Computed values

ordered In0.5Al0.5N (space group Pna2_1, #33), (010) facet, thickness t = 10.0 Å
functional: PBE+D3
ionisation energy: 5.55 eV